{"formula": "diamond (C)", "case": "Sn–vacancy complex (Sn_C–V_C), charge 0, spin 1, about D3d symmetry, nucleus: C with 4 C at 1.52 to 1.55 Å, 2.4 Å from the atom with the most spin, mean of 12 alike", "xc": "r2SCAN on HSE06 geometries", "remark": "in a test radical the isotropic part was over 25% off the all-electron value", "isotropic ¹³C hyperfine coupling constant [MHz]": 5.32, "dipolar ¹³C hyperfine coupling constant T (A∥ = a_iso + 2T) [MHz]": 1.26}
{"formula": "4H-SiC", "sg": "P63mc", "case": "P on C's site next to Ti on Si's site, 4H polytype, charge 0, spin 1/2, on the quasi-cubic site of C and the quasi-cubic site of Si, about Cs symmetry, nucleus: C with 3 Si at 1.83 to 1.86 Å and 1 Ti at 1.97 Å, 1.97 Å from the atom with the most spin", "xc": "HSE", "remark": "not fully relaxed", "isotropic ¹³C hyperfine coupling constant [MHz]": -9.13, "dipolar ¹³C hyperfine coupling constant T (A∥ = a_iso + 2T) [MHz]": 0.79, "∫(ρ↑ − ρ↓) dV over the atom's Voronoi cell [electrons]": -0.009, "PAW-sphere s spin population of the atom [electrons]": -0.002, "local p-channel spin population (PAW-sphere projection) [electrons]": -0.014}